formula  space group  case  functional  remark  highest stable charge [e]  lowest stable charge [e]
zinc-blende aluminum arsenide  No. 216  point defect K(i)  r2SCAN with HSE06 band edges  a lower state may be missing  1  0.00